Computed values

Rb3AlO3 (C2/m) by DFT-r2SCAN -> bulk modulus 42 GPa